First-principles data

- gas-phase dissociative electron attachment e⁻ + Mg(tBu)Cl → MgCl + tBu⁻: ωB97M-V//ωB97X-D3(BJ) (remark: not checked against measurements) 0 K thermochemical limit for the reaction 2.24 eV
- triclinic iridium ditelluride [P-1], r2SCAN-relaxed structure, a < b < c: r2SCAN + Boltzmann transport with a constant mean free path (remark: this method missed its lab check; without dispersion, so weakly bound layers or chains may lie too far apart; the mean Hall coefficient's sign depends on the scattering that is assumed; so anisotropic that a polycrystal's value can lie far from the mean) orientation-averaged normal Hall coefficient at 295 K (low field, negative for n-type conduction) 3.22 ×10⁻¹⁰ m³/C
- clean W(110) surface, C atom (in C5H16NSi2; bonded to 3 H and Si; one of 5 alike) of reacted SiMe3(NHSiMe3) (split into C5H16NSi2 (on W) and CH3 (on W)), adsorbed at a surface density of 0.88 × 10¹⁴ per cm²: r2SCAN on r2SCAN+rVV10 geometries (remark: other products may be lower) ground-state Bader charge of C -0.72 e, Bader charge on C in the core-hole state, including the charge of the hole -1.41 e, number of electrons gained by the adsorbate on core-hole formation from Bader analysis, which overestimates the charge transfer 0.60, range of initial-state C 1s core-level shifts among like atoms (max − min) 0.20 eV
- Ga vacancy near the interface of Al2O3 on GaN(0001), in GaN, 0.8 Å from interface 1 (GaN (0001), Ga face, against Al2O3), 3 N + 1 O neighbours: HSE06 (remark: one site in one model; a broken-symmetry spin state; this method missed its lab check) a_iso (14N, atom with the most spin, q = 0) 33.4 MHz